Within optB88-vdW, an ultrathin sheet of hafnium tin sulfide (HfSnS4) is found to have an electron affinity of 6.39 eV. A sheet of MoSe2 (on the lattice of MoS2) was studied in r²SCAN+rVV10+SOC, where its electron affinity equals 3.84 eV. An ultrathin sheet of indium bromide (InBr) was studied in revPBE, where its electron affinity equals 2.51 eV. An ultrathin sheet of tin selenide (SnSe) was studied in HSEsol, where its electron affinity equals 3.38 eV. An ultrathin sheet of GeSb2Se4 was studied in rev-vdW-DF2 (remark: doubtful), where its electron affinity equals 4.97 eV. Within r²SCAN, an ultrathin sheet of Sb2SeTe2 (+1% biaxial strain in its plane) is found to have an electron affinity of 4.48 eV. An ultrathin sheet of cadmium zinc bromide (CdZnBr4) was studied in PBEsol+D3(BJ), where its electron affinity equals 3.20 eV. Within LDA, an ultrathin sheet of GeSSe (+3% biaxial strain in its plane) (remark: doubtful) is found to have an electron affinity of 6.13 eV.